Simulation summary

DFT (r2SCAN) predicts that Co4H [Pm-3m] has a maximum magnetic moment on an individual atom of 2.15 μ_B, a volume magnetization μ_0M of 1.79 T, an absolute spin polarisation at the Fermi level of 74 % and an energy of the lowest non-ferromagnetic order relative to the ferromagnetic state of 117 meV per magnetic atom.